LDA gives a two-dimensional crystal of 2H-CdI₂ (2 layers) an ionization potential of 6.4 eV.
HSE03 gives selenium-site sulfur (S(Se)) (site 1 of 3) in a sheet of W₂Se₃Te (8.33% S) (remark: doubtful) an ionization potential of 5.4 eV.
HSE06 predicts that the (100) surface of SrSnS₂ in Pmn2₁ (4.1 Å film) has an ionization potential of 4.9 eV.
r2SCAN+rVV10 predicts that a two-dimensional crystal of Cu₂SnCl₆ in R3 (1 layer) has an ionization potential of 6.0 eV.
PBEsol gives the (100) surface of Ba₂HfSe₄ in I4/mmm (7.7 Å film) an ionization potential of 4.3 eV.
HSE06+D3(BJ) gives a two-dimensional crystal of V₂Pt₃S₃Se₇ in Cm (1 layer) (remark: doubtful) an ionization potential of 5.8 eV.
r2SCAN+D3(BJ)-ATM+SOC predicts that the (010) surface of CsBF₄ in Pnma (8.7 Å film) has an ionization potential of 8.7 eV.
PBEsol predicts that a neutral oxygen vacancy (V(O)) (next to 2 Ge and 1 Pd) in a sheet of Pd₂GeO₆ (27-atom cell) (remark: doubtful) has an ionization potential of 6.6 eV.